r²SCAN+rVV10//rev-vdW-DF2 predicts that the reaction NH3* → NH2* + H* on Ru(10-15) precovered with 2.2 tmm per nm² (1.35 nm² cell, tmm: trimethylenemethane) (remark: the same calculation in rev-vdW-DF2 missed its lab check on clean surfaces' barriers; the layer rearranges into a lower form than its reference; the layer has a lower arrangement that the search missed; counts from the reactant's rearranged layer; the top may be too high, as its layer is in a higher form than the reactant's; the search may have missed a lower arrangement of the layer) has an energy barrier for the surface reaction from the adsorbed initial state of 0.96 eV.
rev-vdW-DF2 gives the reaction SiH2Cl2* → SiH2Cl* + Cl* on Ni-terminated δ-Ni2Si(100) (axes b < a < c) precovered with 5.7 Cl per nm² (A = 1.05 nm²) (remark: this method missed its lab check on clean surfaces' barriers; the layer rearranges into a higher form than its reference, and a lower one may exist; the barrier may be too high, as the path starts above the reactants' lowest state) an energy barrier for the surface reaction from the adsorbed initial state of 0.74 eV.
r²SCAN+rVV10//rev-vdW-DF2 gives CH2CHCC_ads → CHCHCC_ads + H_ads on aluminum-terminated Ni2Al3(10-11) (remark: the same calculation in rev-vdW-DF2 missed its lab check) an energy barrier for the surface reaction from the adsorbed initial state of 1.47 eV.
RPBE//rev-vdW-DF2 gives the reaction SiH3CH3* → CH3* + SiH3* on Ni/Si-terminated NiSi(111) precovered with 1.9 dmap per nm² (1.54 nm² cell, dmap: 1-dimethylamino-2-propoxide) (remark: an adsorbed state may be short-lived; the layer has a lower arrangement that the search missed; a lower path, on which other bonds change too, may exist; the reactant is unbound in this method, so this means little) an energy barrier for the surface reaction from the adsorbed initial state of 2.57 eV.